Simulation summary

According to r²SCAN, a cobalt substitutional on rhodium in skutterudite RhAs3 (1 in 8) has a ΔE_sub of 0.93 eV.
According to PBEsol, a lithium substitutional on palladium (next to 11 Ag and 1 Pd) in Ag13Pd3 (Amm2) (1 in 6) has a ΔE_sub of -0.36 eV.
At the MACE-MPA-0 (machine-learned potential) level, a lead substitutional on iron in Sn2Fe (Fmmm) (1 in 12) shows a ΔE_sub of 1.79 eV.
At the r²SCAN level, As substituting for S in CdHg2SSe2 (Cm) (1 in 6) shows a ΔE_sub of 1.75 eV.
According to SevenNet-l3i5 (machine-learned potential), a carbon substitutional on nitrogen (6-fold site) in SrN (C2/m) (1 in 16) has a ΔE_sub of 3.45 eV.
At the HSE06 level, Cl substituting for Se (site 2 of 10) in a sheet of Hf3ZrTiSe10 (1 in 20) (remark: doubtful: it includes the strain energy of another functional's geometry) shows a ΔE_sub of -0.30 eV.
At the rVV10 level, a tellurium substitutional on zirconium in ZrSe3 (P21/m) (1 in 8) shows a ΔE_sub of 4.93 eV.
According to SCAN+rVV10, a bromine substitutional on tellurium (next to 3 K, 1 Sc and 2 Y) in ScYK2Te4 (P2/m) (1 in 16) (remark: doubtful: it includes the strain energy of another functional's geometry) has a ΔE_sub of -0.38 eV.